According to r²SCAN, cubic LiRuGa2 (space group Fm-3m) has a D(E) averaged from about 0.2 eV below to about 0.2 eV above EF of 0.401 states/eV per atom, a Fermi-surface average of vF of 7.355 10⁵ m/s, an orientationally averaged unscreened plasma frequency of 6.732 eV and an orientationally averaged ρλ figure of merit of 8.714 10⁻¹⁶ Ω m².
At the HSE level, cubic HfAuLi2 (space group F-43m) shows a D(E) averaged from about 0.2 eV below to about 0.2 eV above EF of 1.150 states/eV per atom and a Fermi-surface average of vF of 1.881 10⁵ m/s.
According to OFR2, tetragonal AlGa2Ge (space group P4/mmm) has a D(E) averaged from about 0.2 eV below to about 0.2 eV above EF of 0.380 states/eV per atom.
At the MS-B86bl level, rhombohedral TaMo2N3 (space group R32) shows a D(E) averaged from about 0.2 eV below to about 0.2 eV above EF of 0.505 states/eV per atom.
At the TM level, orthorhombic PtAg2 (space group Cmcm) shows a D(E) averaged from about 0.2 eV below to about 0.2 eV above EF of 0.300 states/eV per atom.
At the SCAN level, inverse Heusler Mn2RuSn shows a D(E) averaged from about 0.2 eV below to about 0.2 eV above EF of 0.377 states/eV per atom, a Fermi-surface average of vF of 4.150 10⁵ m/s, a spin polarization ratio near the Fermi energy of 37.06 % and a maximum local spin moment of 3.922 μB.
At the r²SCAN level, ThSi2-type YSi2 ((110) plane strained biaxially by +3%, remaining dimensions unchanged) shows a D(E) averaged from about 0.2 eV below to about 0.2 eV above EF of 0.401 states/eV per atom, a strain energy of 21.01 meV per atom and an average of the two in-plane principal stresses (tension taken as positive) of 5.450 GPa.
At the SCAN level, Al2Ni3As (space group R-3m) (on the lattice of Mg2Ni3As) (remark: doubtful: the average over energy may be far from the value at the Fermi level itself, and can even change the other way) shows a D(E) averaged from about 0.2 eV below to about 0.2 eV above EF of 0.519 states/eV per atom.